Simulation summary

Ti4NbBi4 [I4/m, No. 87] by r²SCAN → minimum Ti–Bi interatomic distance 2.87 Å, minimum Ti–Nb interatomic distance 2.92 Å
Ra3TcO6 [C2/m] by r²SCAN shifted to the HSE06 gap → refractive index n at 36° from [100] (λ = 589 nm) 2.09, real part of the refractive index at 589 nm with the electric field 46° off the b axis 2.28, RI at 589 nm (43° from the c axis) 2.39
Sr3Ta2O8 [R-3m, No. 166] by r²SCAN → n(Ta 5d) per atom summed over filled states 2.6, VBM-referenced center of mass of the occupied Ta 5d partial DOS -2.55 eV, n(O 2p) per atom summed over filled states 5.0, VBM-referenced center of mass of the occupied O 2p partial DOS -1.47 eV
Hf6AuAl2 [P-62m, No. 189] by r²SCAN → Fermi-level DOS projected onto Hf 5d orbitals (per eV per Hf atom) 0.79, Fermi-level DOS projected onto Au 5d orbitals (per eV per Au atom) 0.081, Fermi-level DOS projected onto Al 3p orbitals (per eV per Al atom) 0.19
Rb2TeSe2 [Cmc2_1, No. 36] by r²SCAN+rVV10 shifted to the HSE06 gap → calculated offset of the absorption onset above the band gap 0.07 eV, direct optical absorption onset E_onset at 10 μm⁻¹ 2.01 eV, ideal solar cell efficiency for a 0.5 μm thick absorber with direct absorption only 29.4 %
Co2MnO6 [Cmce, No. 64] by HSE → largest magnitude of the magnetisation integrated over one Mn-centred atomic sphere 2.65 μ_B, largest magnitude of the magnetisation integrated over one Co-centred atomic sphere 1.07 μ_B
K3AsBr6 [P21/c] by r²SCAN+rVV10 → VBM-referenced center of mass of the occupied Br 4p partial DOS -1.29 eV
Na3Y3HfS8 [R-3m, No. 166] by r²SCAN → average volume per atom 23.6 A^3/atom
Sr2CdO2Cl2 [C2/m, No. 12] by HSE → calculated Eg 4.75 eV
AgCdAlF6 [P-31c] by r²SCAN → density-of-states mass of conduction electrons 0.54 m0, effective density of states for electrons at T = 300 K 9.8e+18 cm^-3, energy distance from the lowest conduction band to the next 1.39 eV, effective mass (holes) 7.6 m0, mdh* 26 m0, valence band effective density of states Nv at 300 K 3.3e+21 cm^-3
kesterite Ag2ZnSnS4 by r²SCAN → C16 -0.5 GPa
Pt3Si2 [Cmcm] by r²SCAN → average volume per atom 15.0 A^3/atom
Mg2Au8Ga [Immm, No. 71] by r²SCAN → plasma energy ħω_p 6.47 eV, root-mean-square Fermi velocity 10.6 ×10⁵ m/s, resistivity–mean free path product (ρλ) 12.9 ×10⁻¹⁶ Ω m², minimum plasma frequency 5.41 eV, ωp,max 7.26 eV, resistivity–mean free path product along the best axis 10.4 ×10⁻¹⁶ Ω m²
Ti2ReZn [P4/mmm, No. 123] by r²SCAN → average volume per atom 15.2 A^3/atom
NaAcCoO4 [P21/m] by r²SCAN+U → Co-projected spin moment magnitude from a calculation with spin-orbit coupling 2.95 μ_B, O-projected spin moment magnitude from a calculation with spin-orbit coupling 0.37 μ_B
BaSrAg2As2 [P-3m1, No. 164] by r²SCAN+rVV10 → main component Vzz of the EFG tensor at Ba -1.97 ×10²¹ V/m², asymmetry parameter η of the Ba EFG tensor 0.00, magnitude of CQ(Ba) 11.2 MHz, highest NQR transition frequency for Ba 5.62 MHz, main component Vzz of the EFG tensor at Sr 0.20 ×10²¹ V/m², asymmetry parameter η of the Sr EFG tensor 0.00